DFT results

| Crystal | Case | Functional | Remark | Result |
|---|---|---|---|---|
| amorphous oxide of Ga and Zn in the atomic ratio 5:1 | Ga atom (bonded to 4 O at 1.82 to 1.92 Å), non-defective cell, melt-quench realization 7 | r2SCAN with semicore states | such values missed their lab check; a learned potential made the glass | quadrupole coupling C_Q of ⁷¹Ga 19.9 MHz |
| amorphous oxide of Ga and Zn in the atomic ratio 1:1 | Ga atom (bonded to 4 O; 3.34 Å from the defect) at an O vacancy (charge 0; the missing O was bonded to 2 Ga and 1 Zn; nearest metals Zn at 1.5 Å, Ga at 1.6 Å, Ga at 2.5 Å, Zn at 3.0 Å and Ga at 3.3 Å) | DFT (r2SCAN) | such values missed their lab check; a learned potential made the glass | quadrupole coupling C_Q of ⁷¹Ga -10.9 MHz; field-gradient asymmetry η 0.55 |
| amorphous 2:3:1 indium-gallium-zinc oxide | Ga atom (bonded to 5 O; 3.95 Å from the defect) at interstitial H (charge -1; as a hydroxyl; nearest metals Ga at 2.3 Å, Zn at 2.5 Å, In at 2.6 Å, Ga at 3.1 Å and In at 3.1 Å) | DFT (r2SCAN) | such values missed their lab check; a learned potential made the glass; metals trap two of the electrons, and in HSE06 such forms are almost never as stable as charge +1; includes a lasting rearrangement of the glass | quadrupole coupling C_Q of ⁷¹Ga 12.9 MHz; field-gradient asymmetry η 0.19 |
| amorphous In-Ga-Zn oxide (In:Ga:Zn = 1:4:1) | Ga atom (bonded to 5 O at 1.84 to 2.12 Å), defect-free, quenched sample 8 | LAK on r2SCAN geometries | such values missed their lab check; a learned potential made the glass | quadrupole coupling C_Q of ⁷¹Ga 9.4 MHz |
| amorphous 1:2:1 indium-gallium-zinc oxide | Ga atom (bonded to 4 O; 3.38 Å from the defect) at an O vacancy holding one H (charge -1; as H on metal; the missing O was bonded to 1 In, 1 Ga and 1 Zn; nearest metals Zn at 1.7 Å, Ga at 1.9 Å, In at 2.6 Å, Ga at 3.0 Å and Ga at 3.4 Å) | LAK on r2SCAN geometries | such values missed their lab check; a learned potential made the glass; it may ionize in a larger cell; metals trap two of the electrons, and in HSE06 such forms are almost never as stable as charge +1 | quadrupole coupling C_Q of ⁷¹Ga 11.6 MHz |
| amorphous Ga-Zn oxide (Ga:Zn = 2:1) | Ga atom (bonded to 4 O; 3.30 Å from the defect) at an O vacancy holding one H (charge -1; as H on metal; the missing O was bonded to 2 Ga and 1 Zn; nearest metals Ga at 1.8 Å, Ga at 1.9 Å, Ga at 3.1 Å, Ga at 3.1 Å and Zn at 3.3 Å) | DFT (r2SCAN) | such values missed their lab check; a learned potential made the glass; metals trap two of the electrons | quadrupole coupling C_Q of ⁷¹Ga 29.2 MHz; field-gradient asymmetry η 0.74 |
| amorphous In-Ga oxide (In:Ga = 1:5) | Ga atom (bonded to 5 O at 1.90 to 2.14 Å), defect-free, quenched sample 4 | r2SCAN with semicore states | such values missed their lab check; a learned potential made the glass | quadrupole coupling C_Q of ⁷¹Ga 29.2 MHz |
| amorphous Ga2O3 | Ga atom (bonded to 5 O; 3.62 Å from the defect) at an O vacancy with one H 3.0 Å away (charge -1; as H on metal; the missing O was bonded to 3 Ga; the metals nearest to the vacant site are Ga at 1.0 Å, Ga at 1.8 Å, Ga at 2.5 Å, Ga at 3.0 Å and Ga at 3.2 Å) | HSE06 on r2SCAN geometries | such values missed their lab check; a learned potential made the glass; metals trap two of the electrons; includes a lasting rearrangement of the glass; the sign means little, as η is near 1 | quadrupole coupling C_Q of ⁷¹Ga 13.0 MHz |
| amorphous oxide of In and Ga in the atomic ratio 1:2 | Ga atom (bonded to 4 O at 1.83 to 1.95 Å), non-defective cell, melt-quench realization 3 | LAK on r2SCAN geometries | such values missed their lab check; a learned potential made the glass | quadrupole coupling C_Q of ⁷¹Ga 22.7 MHz |
| amorphous In-Ga oxide (In:Ga = 1:1) | Ga atom (bonded to 4 O; 3.79 Å from the defect) at an O vacancy holding one H (charge +1; as H on metal; the missing O was bonded to 3 In and 1 Ga; nearest metals Ga at 1.9 Å, In at 2.3 Å, In at 2.6 Å, In at 2.7 Å and Ga at 3.6 Å) | LAK on r2SCAN geometries | such values missed their lab check; a learned potential made the glass | quadrupole coupling C_Q of ⁷¹Ga 17.9 MHz |
| amorphous oxide of In and Ga in the atomic ratio 2:1 | Ga atom (bonded to 4 O; 3.98 Å from the defect) at an O vacancy (charge 0; the missing O was bonded to 4 In; nearest metals In at 1.7 Å, In at 1.9 Å, In at 2.3 Å, In at 2.4 Å and Ga at 3.5 Å) | LAK on r2SCAN geometries | such values missed their lab check; a learned potential made the glass; it may ionize in a larger cell; the sign means little, as η is near 1 | quadrupole coupling C_Q of ⁷¹Ga -21.9 MHz |